DFT results

r²SCAN+rVV10 predicts that CH₄ adsorbed on Si(111) with monolayer OH termination of the top Si atoms (intact molecule, surface coverage 0.87 nm^-2) (remark: not checked against measurements; an idealized termination) has a ΔE_ads (negative means binding) of -0.13 eV.